With r2SCAN on HSE06 geometries, we obtain for La(Al)-Y(Al) in alpha-aluminum(III) oxide (charge +1, spin 1/2, about C1 symmetry, nucleus: La with 10 O at 2.15 to 3.01 Å, part of the defect, 4.1 Å from the atom with the most spin) (remark: the isotropic part lacks core polarization) an isotropic ¹³⁹La hyperfine coupling a of 51.8 MHz and an axial ¹³⁹La hyperfine coupling b (A∥ = a + 2b) of 66.5 MHz.

With ωB97M-V//r2SCAN+rVV10, we obtain for the reaction O-H* + Si2Cl6 → O-Si(SiCl3)Cl2* + HCl (first ligand exchange; SiCl3 = trichlorosilyl) on GaN(0001) with three quarters of the topmost Ga atoms bearing OH and the remaining quarter bearing H2O (cell cross-section 1.05 nm² parallel to the surface) (remark: r2SCAN+rVV10 missed its lab check on barriers; the polar slab has an unscreened field) a transition-state energy (relative to the separated reactants) of 0.07 eV and an overall barrier (largest rise from any state to a later one, desorption included) of 0.58 eV.

With r²SCAN, we obtain for the point defect Be(Mo) in MoC (molybdenum monocarbide) (P-6m2) a Bader charge of Be of 1.62 e, a magnetic moment of Be of 0 μB, a relaxation volume of -2.1 Å³, a shortest Be-C distance of 2.04 Å and a shortest Be-Mo distance of 2.47 Å.

With HISS, we obtain for the point defect N(O) in hafnon (hafnium(IV) silicate) (spin magnetic moments of 1 and 2 μB in charge states +4 and +3, respectively) (remark: it has rearranged away from the named sites; the same atoms are lower as another defect; one charge is never the lowest (negative U); the spin is unsure; one vibration describes it poorly; from an extrapolated curve; such values missed their lab check) a Huang Rhys factor (charge +4, from the geometry of charge +3) of 72.

With PBE0-D3(BJ)/SMD//B3LYP-D4, we obtain for the reaction SiH(SiH3)2-SiH3 + OH⁻ (Si-Si cleavage, aqueous, Si cluster model) (with 2 extra explicit water molecules and 1 M etchant, via an associative route) (remark: this method missed its lab check) a Gibbs energy barrier at 25 °C (largest rise from the reactants or any minimum reached first) of 52.5 kJ/mol and a log10 of the Eyring rate per bond in s⁻¹ (25 °C, 1 mol/L of etchant) of 3.6.

Calculations on lithium-doped CdTe (F-43m) with a dopant concentration of 9.0×10²⁰ atoms/cm³ (6.25% of the cadmium replaced) (ordered doping with neutral centers, lattice parameters constrained to undoped r2SCAN+rVV10 values, excluding spin-orbit coupling) with LAK on r2SCAN geometries (remark: not checked against measurements) yield a band velocity relative to the undoped band's (corrected for the array's band folding, at the Fermi surface) of 0.95, a spectral weight kept by the unfolded band (at the Fermi surface) of 97 %, a share of the band on Li (at the Fermi surface) of 0.5 % and a share of the band on the replaced atom before doping (at the Fermi surface) of 1.1 %.

With RPBE, we obtain for the Co monomer on Cu(100) with a quarter of the first-layer atoms replaced by Ru (remark: not checked against measurements; a lower route may have been missed; the slab's magnetism may be an artefact; the added element's arrangement is assumed) a hopping diffusion barrier in the easiest direction of 1.005 eV and a barrier for exchange with a surface atom of 0.687 eV.

With GGA-PBEsol, we obtain for the band of the rock of CH3 bonded to Si (mixed with the motion of the slab's own bonds; the 3rd highest in wavenumber of 3 such; one mode per cell) at the reacting site before the step O-SiMe3* + AlCl3 → O-AlCl2* + SiMe3Cl (earlier: SiMe3(NMe2) binds at O-H and loses NMe2 as HNMe2) on α-cristobalite SiO2(101) with 4.9 single silanols per nm² (1.6 nm² cell) (remark: not checked against measurements; less sure, as it couples to atoms that were held; rough, from few k-points) an infrared intensity (per cell, summed over both in-plane directions) of 280 km/mol.

Calculations on Rh interstitial in a-Ta2O5 (q = -1 e, Fermi level in mid-gap, arithmetic mean over the global-minimum sites of the cells) with DD-PBE0 on r2SCAN geometries (remark: not checked against measurements; a learned potential made the glass) yield a solution energy (against a free Rh atom) of -1.20 eV.

With r2SCAN+rVV10, we obtain for the etch step (*N)3Si(NH2) + HF(g) → (*N)2SiF(NH2) + *NH (HF breaking the Si-N back bond, with a neighbouring group of the surface as the proton's relay) on amorphous Si3N4 with 4.3 NH2 and 4.3 NH per nm² (at the Si that starts bonded to N at 1.72, N at 1.75, N at 1.77 and N at 1.77 Å, whose 1.77 Å bond breaks, 1.16 nm² cell) (remark: one patch of a glass that a learned potential made; one site of one small amorphous model; the saddle covers only a later part of the step; the surface is metastable, as it has a lower form) a zero-point correction to the activation barrier (from the adsorbed state) of -0.07 eV and a zero-point correction to the transition-state energy (relative to the separated reactants) of 0.03 eV.

With HSE, we obtain for an O vacancy near the o-Hf0.5Zr0.5O2(100)/a-Al2O3 interface (at a depth of 5.1 Å in amorphous Al2O3 from interface 2, 3-fold coordinated by Al) (remark: one site in one model; a metastable level; a lower structure may be missing; this method missed its lab check) a transition level above valence band of orthorhombic Hf0.5Zr0.5O2 (+2/+1) of 3.42 eV, a transition level below conduction band of orthorhombic Hf0.5Zr0.5O2 (+2/+1) of 2.15 eV, a transition level above valence band of amorphous Al2O3 (+2/+1) of 3.13 eV and a transition level below conduction band of amorphous Al2O3 (+2/+1) of 2.31 eV.

With HSE06 ΔSCF on r2SCAN geometries, we obtain for an In atom (with a share of the trapped electrons; neighbours O at 2.19, 2.20 and 2.21 Å; nearest metal Zn at 2.75 Å; 4.07 Å from the defect) at interstitial H (charge -1; as a hydroxyl; nearest metals Zn at 2.6 Å, In at 2.6 Å, Ga at 2.6 Å, Zn at 2.6 Å and Ga at 2.7 Å) in amorphous In-Ga-Zn oxide (In:Ga:Zn = 5:1:3) (remark: not checked against measurements; a learned potential made the glass; it may ionize in a larger cell; metals trap two of the electrons, and in HSE06 such forms are almost never as stable as charge +1; includes a lasting rearrangement of the glass; without the cell's charged background, about 0.2 eV higher per unit of positive charge) a core-level In 3d binding-energy shift (relative to its element's mean in the defect-free film) of -0.41 eV.